Computed values

amorphous InGaZnO4 (cooled at 270 K/ps), H atom (neighbours Zn at 1.79 Å (which has 4 O); nearest O at 2.00 and 2.31 Å) with the most spin in its sphere at interstitial H (charge 0; as H on metal; nearest metals Zn at 1.8 Å, Ga at 2.3 Å, Zn at 2.4 Å, Ga at 2.5 Å and Ga at 3.3 Å) by LAK on r2SCAN geometries (remark: a learned potential made the glass; the structure isn't a minimum in HSE06; this form is never the stable one in HSE06) => isotropic hyperfine constant A_iso of ¹H 1011 MHz, ¹H hyperfine coupling tensor principal component (smallest in magnitude) 1006 MHz, intermediate-magnitude principal value of the ¹H hyperfine tensor 1012 MHz, ¹H hyperfine coupling tensor principal component (largest in magnitude) 1013 MHz